Calculated properties

crystal & space group & case & method & result \\
\hline
Na$_2$PtH$_6$ & Fm$\bar{3}$m & - & DFT-HSE06 & calculated band gap 4.6 eV \\
Cd$_2$GeS$_4$ & I$\bar{4}$2m & - & HSE06+D3 & calculated band gap 3.2 eV \\
InSe: monolayer InSe with 2 O and 1 H added, and 1 In and 1 Se removed, structure 2bf3a0 & - & - & PBEsol & energy from the start -0.24 eV \\
double perovskite LiBa$_2$ReO$_6$ & - & - & r2SCAN+rVV10 & volume 13 Å³ per atom \\
BaSrCu8 & Cmcm & - & DFT-PBE & energy of formation 0.0 eV per atom \\
orthorhombic tungsten diphosphide & - & (0 1 0) surface plane & r2SCAN+rVV10 & work function 5.0 eV \\
LaRu$_2$C$_2$ & Fddd & (1 1 1) surface plane & RPBE & adsorption energy of H by RPBE -0.45 eV; adsorption energy of OH by RPBE -1.32 eV; adsorption energy of H less that of OH by RPBE 0.88 eV \\
ZrIrSn & P$\bar{6}$2m & - & DFT-r2SCAN & density 11.54 g/cm³; energy above competing phases 18 meV/atom; cohesive energy 6.14 eV/atom; states at Fermi level 0.14 per eV per atom \\
Ta$_4$N$_5$ & I4/m & compare: mixture & DFT (LDA) & volume in LDA 10.81 Å³ per atom; formation energy in LDA -1.475 eV per atom \\
LaIrGaSnSi & P4/nmm & (1 0 1) surface plane & DFT-r2SCAN & surface energy 1.1 J/m² \\
CsCl-type LaAg & Pm$\bar{3}$m & (1 1 0) surface plane & DFT-PBE & work function 2.9 eV \\
SrBe$_3$O$_4$ & P$\bar{6}$2c & - & r2SCAN+rVV10 & hole self-trapping energy 0.67 eV; depth of the self-trapped hole's level 1.83 eV \\